DFT results

formula; system; functional; remark; result
the reaction RuO(Cp)* → Ru(Cp)* + O* on Ru(10-11); -; r²SCAN+rVV10//rev-vdW-DF2; this method puts whole depositions too far uphill; ΔE of reaction with adsorbates at infinite separation -0.53 eV
H-capped silicon (100)-(2×1) surface, one H on each atom of the dimers; reaction MoO2Br2 → MoOBr2(H)* + O* (in which its Mo-O bond parts, with what it took from the surface in brackets), 1.18 nm² cell; HSE06-D3(BJ)//r²SCAN+rVV10; not checked against measurements; reaction energy from the separated reactants to the adsorbed products -1.88 eV
CCCC* → 2 C2* on Mo(321); -; rev-vdW-DF2; not checked against measurements; ΔE of reaction with adsorbates at infinite separation -1.00 eV
clean (100)-oriented TiN surface; "reaction MoOCl4 → MoOCl3* + Cl* at a full inhibitor layer of pyridine (bound by pyridine → C5H4N* + ½ H2; 4.5 per nm²), 1.78 nm² cell"; r²SCAN+rVV10; "not checked against measurements; a product has no bond to the surface, and might desorb; its electronic state is in doubt"; reaction energy from the separated reactants to the adsorbed products -2.62 eV
reaction MoH2Cp2* → MoH2(Cp)* + (Cp)* on Si-terminated hexagonal MoSi2(10-11); -; r²SCAN+rVV10//rev-vdW-DF2; this method puts whole depositions too far uphill; ΔE of reaction with adsorbates at infinite separation -1.82 eV
amorphous SiO2 with 4.1 OH/nm²; "reaction O-H* + Ru(acac)2(CO)2 → O-Ru(acac)(CO)2* + Hacac (Ru(acac)2(CO)2 = bis(acetylacetonato)dicarbonylruthenium) at a full inhibitor layer of bis(dimethylamino)dimethylsilane (bound by SiMe2(NMe2)2 + H* → SiC4H12N* + C2H7N; 2.1 per nm²), 1.45 nm² cell"; r²SCAN+rVV10; "not checked against measurements; one patch of a glass that a learned potential made; the slab has a lower form"; "reaction energy from the separated reactants to the adsorbed products 0.43 eV; reaction energy from the separated reactants to the separated products 1.64 eV"
Langmuir–Hinshelwood step cyclo[CCCH2CH2CCCH2CH2](a) + O(a) → cyclo[CCCH2CH2CCCH2CH](a) + OH(a) over Ir(211); -; RPBE//rev-vdW-DF2; not checked against measurements; ΔE of reaction with adsorbates at infinite separation -0.11 eV
amorphous Al2O3 with 7.2 OH/nm²; "reaction O-H* + MoO2Cl2 → O-MoO2Cl* + HCl at a full inhibitor layer of trichloro(propyl)silane (bound by Si(nPr)Cl3 + H* → SiC3H7Cl2* + HCl; 2.7 per nm²), less one molecule per cell,, 1.11 nm² cell"; ωB97M-V//r²SCAN+rVV10; "not checked against measurements; one patch of a glass that a learned potential made; the slab has a lower form"; "reaction energy from the separated reactants to the adsorbed products -0.87 eV; reaction energy from the separated reactants to the separated products -0.40 eV"
Al(CH3)F2* ⟶ Al(CH3)F* + F* at the Al-terminated (110) facet of γ-phase TiAl; -; optB88-vdW//rev-vdW-DF2; this method puts whole depositions too far uphill; ΔE of reaction with adsorbates at infinite separation 0.45 eV
CH2OH* dissociation into CH2* and OH* on Rh(111); -; optB88-vdW//rev-vdW-DF2; not checked against measurements; ΔE of reaction with adsorbates at infinite separation -0.17 eV
reaction HMe-amd* → Me-amd* + H* on Ni/Si-terminated NiSi(111); HMe-amd: N,N'-dimethylacetamidine, Me-amd: N,N'-dimethylacetamidinate; optB88-vdW//rev-vdW-DF2; not checked against measurements; ΔE of reaction with adsorbates at infinite separation -0.37 eV
transfer of one chlorine atom from adsorbed Mo(NH)Cl2 to the Mo/N-terminated β-Mo2N(001) surface to leave adsorbed Mo(NH)Cl; -; optB88-vdW//rev-vdW-DF2; this method puts whole depositions too far uphill; ΔE of reaction with adsorbates at infinite separation -0.37 eV
*SiH2Cl2 → *SiH2Cl + *Cl on NiSi2(111) (Si-terminated); -; r²SCAN+rVV10//rev-vdW-DF2; not checked against measurements; ΔE of reaction with adsorbates at infinite separation -1.01 eV
CHNH* → CH* + NH* on the Si-terminated TiSi(210) surface (b < c < a); -; optB88-vdW//rev-vdW-DF2; not checked against measurements; ΔE of reaction with adsorbates at infinite separation -0.88 eV
elementary step BCl(ads) + H(ads) → HCl(ads) + B(ads) on W(110); -; rev-vdW-DF2; not checked against measurements; ΔE of reaction with adsorbates at infinite separation 1.81 eV
H-capped germanium (100)-(2×1) surface, one H on each atom of the dimers; reaction Ge-H* + SiH2Cl2 → Ge-SiH2Cl* + HCl, 1.28 nm² cell; rev-vdW-DF2//r²SCAN+rVV10; not checked against measurements; "reaction energy from the separated reactants to the adsorbed products 0.25 eV; reaction energy from the separated reactants to the separated products 0.45 eV; energy of desorption of the volatile product 0.19 eV"
the reaction cyclo[CH(SiCl)CHCHCHCH]* → (Cp)* + SiCl* on Si-terminated IrSi(011) (axes b < a < c); -; rev-vdW-DF2; not checked against measurements; ΔE of reaction with adsorbates at infinite separation 0.40 eV
*SiCl2F2 → *SiCl2F + *F on Mo3Si(110) (Si-terminated); -; optB88-vdW//rev-vdW-DF2; not checked against measurements; ΔE of reaction with adsorbates at infinite separation -0.77 eV
clean strained Si(001)-(2×1), ε∥ = +1.5%; reaction N (adatom) + Si (top layer) → N (top layer) + Si (adatom) (an adatom's exchange into the top layer), 2.44 nm² cell; RPBE//r²SCAN+rVV10; not checked against measurements; reaction energy ΔE 0.55 eV
conversion of adsorbed Al(C2H5)3F and adsorbed TiF3 into adsorbed Al(C2H5)2F and adsorbed Ti(C2H5)F3 on Al-terminated Al3Ti(110); -; RPBE//rev-vdW-DF2; this method puts whole depositions too far uphill; ΔE of reaction with adsorbates at infinite separation -0.48 eV
Ni(CH3NC(CH3)NCH2)* → Ni* + CH3NC(CH3)NCH2* on Ni(111); -; r²SCAN+rVV10//rev-vdW-DF2; this method puts whole depositions too far uphill; ΔE of reaction with adsorbates at infinite separation 0.16 eV
dissociation step *CH3NCH → *CH3N + *CH on the (110) facet of CoAl terminated by both Al and Co; -; RPBE//rev-vdW-DF2; not checked against measurements; ΔE of reaction with adsorbates at infinite separation -0.12 eV
the reaction IrCl(CO)3* + H* → Ir(CO)3* + HCl* on Al/Ir-terminated IrAl(110); -; RPBE//rev-vdW-DF2; this method puts whole depositions too far uphill; ΔE of reaction with adsorbates at infinite separation 0.31 eV
dissociation of adsorbed CHNH2 to adsorbed CHNH and H on Sc/Si-terminated ScSi(010) (unit cell with c < a < b); -; RPBE//rev-vdW-DF2; not checked against measurements; ΔE of reaction with adsorbates at infinite separation -0.63 eV
hydroxylated monoclinic ZrO2(-111) facet bearing 4.5 bridging OH groups per square nanometer; "reaction EtOH → OEt* + H* (by O-H scission; EtOH = ethanol), 1.33 nm² cell"; optB88-vdW//r²SCAN+rVV10; not checked against measurements; reaction energy from the separated reactants to the adsorbed products -0.95 eV
amorphous WO3 with 4.1 OH per nm² (a model of tungsten's native oxide), carrying the product of Mo(CO)6 → Mo(CO)5* + CO; reaction Mo(CO)5* + H2 → Mo(CO)4(H2)* + CO, 1.46 nm² cell; HSE06-D3(BJ)//r²SCAN+rVV10; "not checked against measurements; one patch of a glass that a learned potential made; the precursor's own reaction is doubtful; the reference surface relaxed to a lower form"; "reaction energy from the separated reactants to the adsorbed products 0.66 eV; reaction energy from the separated reactants to the separated products 0.93 eV; energy of desorption of the volatile product 0.27 eV"
amorphous Si36O75H6 cell representing SiO2 with one OH per six silicon atoms; reaction Si-OH + H2 → Si-H + H2O of one molecule with one Si-OH bond, at one 1.61 Å bond picked as typical, with the attacked Si bonded to 4 O, and the leaving O to 1 H and 1 Si at an angle of 127° to the bond; rev-vdW-DF2 on r²SCAN+rVV10 geometries; "the same calculation in r2SCAN+rVV10 missed its lab check on reaction energies; the glass is a bond-switching model"; reaction energy (relative to the gas-phase molecule and pristine glass, by-product in the gas phase, negative if exothermic) 1.10 eV
amorphous Si3N4 with 4.3 NH2 and 4.3 NH per nm²; "reaction [C5HF6O2]* + HfCl4 → Cl* + [C5HF6O2]HfCl3 at a full inhibitor layer of hexafluoroacetylacetone (enol) (bound by Hhfac + NH2* → C5HO2F6* + NH3; 1.7 per nm²), less one molecule per cell,, 1.16 nm² cell"; optB88-vdW//r²SCAN+rVV10; "not checked against measurements; its edge-sharing tetrahedra may be unusually reactive; one patch of a glass that a learned potential made; other bonds change too; the slab has a lower form"; "reaction energy from the separated reactants to the adsorbed products -1.18 eV; reaction energy from the separated reactants to the separated products 0.12 eV"
the reaction COH* → OH* + C* on Si-terminated Mo5Si3(110); -; rev-vdW-DF2; not checked against measurements; ΔE of reaction with adsorbates at infinite separation -0.27 eV
CH2C(O)CHCC* dissociation into CCCHCO* and CH2* on Co(0001); -; rev-vdW-DF2; not checked against measurements; ΔE of reaction with adsorbates at infinite separation 0.35 eV
bare Pt(111); "reaction Hf(NMe2)4 → Hf(NMe2)3* + NMe2* (Hf(NMe2)4 = tetrakis(dimethylamido)hafnium) at a full inhibitor layer of 3-hexyne (bound by hexyne → C6H9* + ½ H2; 3.0 per nm²), less one molecule per cell,, 1.67 nm² cell"; r²SCAN+rVV10; not checked against measurements; reaction energy from the separated reactants to the adsorbed products 0.38 eV
dissociation step *CHNC → *CH + *CN on the (100) facet of CoSi terminated by both Co and Si; -; RPBE//rev-vdW-DF2; not checked against measurements; ΔE of reaction with adsorbates at infinite separation -0.08 eV